formula; space group; system; theory; remark; result
orthorhombic Ag₃PdCu₂Sn₂; #38; -; SevenNet-0 (machine-learned potential); -; volume 17 Å³/atom
monoclinic Rb₂AuCuTe₂; #12; -; GGA-PBEsol; -; bulk modulus 14 GPa
cubic HfTi₃CN₃; #221; -; HSE; -; volume 10 Å³/atom
orthorhombic In₃NP₂; #44; -; HSE; -; theoretical smallest direct gap 0.267 eV
ScTiPtGa; P4mm; -; r²SCAN; -; "resistivity times mean free path, ρλ (in the basal plane) 16.63 10⁻¹⁶ Ω m²; resistivity times mean free path, ρλ (along c) 12.71 10⁻¹⁶ Ω m²"
BaRaTe6; P-4; -; r²SCAN; doubtful; "mean electronic relative permittivity 9.822; long-wavelength refractive index (mean over directions) 3.134"
monoclinic CuTi₂Sb₂P; #8; -; r²SCAN; -; "density of states within about 0.4 eV of the Fermi level 0.604 states/eV per atom; highest zone-centre vibration of the computed cell 284.4 cm⁻¹; energy of mixing from CuTi2Sb3 and CuTi2P3 in the P-4m2 structure 88.37 meV/atom"
tetragonal RbMg₄P₂As; #123; +1.2% [100] uniaxial strain; HSE; without LO-TO splitting; top optical phonon 355 cm-1
tetragonal Sr₂NbO₄; #139; -; HSE; -; volume 15 Å³/atom
tetragonal ordered In₀.₈Ga₀.₂P; #82; -; GGA-PBEsol; -; "hole mass (harmonic mean over directions) 0.137 m_e; shear modulus (Hill average) 35.50 GPa; Young's modulus (Hill average) 91.10 GPa; elastic constant C11 109.5 GPa; elastic constant C12 45.81 GPa"
tetragonal ordered Ga₀.₆Al₀.₄P; #119; -; HSE; -; theoretical smallest direct gap 2.399 eV
In2GaAlN4; R3m; -; r²SCAN; -; volume 13 Å³/atom